Calculated properties

Calculations on the (11-20) surface of MgYbGa4 (P-6m2) (4.4 Å film) with HSE12s (remark: doubtful: the cells may differ in a second way, such as a distortion that only some of them made, so their differences needn't come from the stated change) yield a work function of 3.9 eV.